| Crystal | Case | Method | Remark | Formation energy (reference species: H2O(g), H2(g)) [eV] |
|---|---|---|---|---|
| atomic O on C6H6-precovered Mo(110) (1.7 C6H6/nm²) | surface cell area 1.75 nm² | optB88-vdW//rev-vdW-DF2 | the same calculation in rev-vdW-DF2 missed its lab check on clean surfaces | -1.95 |